First-principles data

| Crystal | System | Functional | Remark | Result |
|---|---|---|---|---|
| atomic Cl adsorbed on dried amorphous SiO2, with strained, exposed Si and 1.4 free OH per nm² | areal density of adsorbates: 0.69 nm⁻² | r2SCAN+rVV10 | one small patch, and a learned potential made the glass; the surface is metastable, as it has a lower form | adsorption-induced deformation energy of the surface 2.68 eV; interaction energy (E_int) of the distorted fragments, adsorbate and surface -3.79 eV; E_ads,nl (nonlocal dispersion part of the adsorption energy) -0.11 eV; change in zero-point vibrational energy on adsorption 0.04 eV; highest harmonic wavenumber of the adsorbate 565 cm-1 |
| ZrCp(NMe2)3 adsorbed on bare Si(100), with buckled dimers (p(2×2)) | non-dissociative adsorption, θ = 0.85 nm⁻² | r2SCAN+rVV10 | partly dissociated, with a bond stretched by over 18% | adsorption-induced deformation energy of the surface 0.90 eV; adsorbate contribution to the deformation energy 2.89 eV; interaction energy (E_int) of the distorted fragments, adsorbate and surface -7.35 eV; E_ads,nl (nonlocal dispersion part of the adsorption energy) -0.91 eV |
| AlMe2Cl adsorbed on fluorinated α-Al2O3(0001), with 15.3 bridging F per nm² | coverage 0.73 per nm², intact | r2SCAN+rVV10 | - | adsorption-induced deformation energy of the surface 0.02 eV; adsorbate contribution to the deformation energy 0.02 eV; interaction energy (E_int) of the distorted fragments, adsorbate and surface -0.46 eV; E_ads,nl (nonlocal dispersion part of the adsorption energy) -0.28 eV |
| SiCl4(ads) on surface-fluorinated monoclinic-phase HfO2(-111) with 18.3 F per 100 Å² | non-dissociative adsorption, θ = 0.76 nm⁻² | r2SCAN+rVV10 | the surface is metastable, as it has a lower form | adsorption-induced deformation energy of the surface 0.01 eV; adsorbate contribution to the deformation energy 0.01 eV; interaction energy (E_int) of the distorted fragments, adsorbate and surface -0.48 eV; E_ads,nl (nonlocal dispersion part of the adsorption energy) -0.34 eV; change in zero-point vibrational energy on adsorption 0.01 eV; highest harmonic wavenumber of the adsorbate 619 cm-1 |